zincblende gallium antimonide (space group No. 216), chromium dopant on a gallium site (Cr_{Ga}) by HSE (remark: an unsure finite-size correction; unreliable, as a larger cell changes the relaxation energy greatly; this method missed its lab check on levels) -> reorganization energy for electron capture by the q = 0 defect 0.13 eV, average phonon energy ⟨ħω⟩ for electron trapping at a defect of charge 0 18 meV
a-SiO2 with OH coverage of 4.1 nm⁻², Si atom (in C3H9OSi; bonded to O and 2 C, and to O of the surface) of the adsorbed product of the step O-H* + SiMe3(OMe) → O-SiMe2(OMe)* + CH4, coverage 0.69 per nm² by PBEsol ΔSCF on r2SCAN+rVV10 geometries (remark: not checked against measurements; one small patch, and a learned potential made the glass; the surface is metastable, as it has a lower form; the product may have lower forms) -> core-level Si 2p3/2 binding-energy shift (relative to Si bonded to O and 3 C in gaseous SiMe3(OMe)) 0.96 eV
bare (110) face of molybdenum, reaction [C5H4N]* + Mo(cht)(CO)3 → [C5H4N]Mo(cht)(CO)2* + CO (Mo(cht)(CO)3 = tricarbonyl(cycloheptatriene)molybdenum) at a full inhibitor layer of pyridine (bound by pyridine → C5H4N* + ½ H2; 4.6 per nm²), 1.54 nm² cell by r2SCAN+rVV10 (remark: not checked against measurements; a spectator ligand has slipped on or left its metal) -> ΔE_rxn (separated reactants → adsorbed products) 0.48 eV, reaction energy including product desorption, relative to the separated reactants 2.64 eV
bare m-HfO2(001) surface, ordered monolayer of the phosphonic acid C12H11O3P (R-PO(OH)2 → RPO3H* + H*, R = biphenyl-4-yl, H* on a surface anion) by rev-vdW-DF2 (remark: not checked against measurements; a small difference, which magnifies errors; at one density or more, includes a rearrangement of the surface; at one density or more, protons moved, so the layer isn't quite the equation's product) -> grafting energy per additional molecule between grafting densities of 2.53 and 3.79 nm⁻² (negative = favourable) -3.6 eV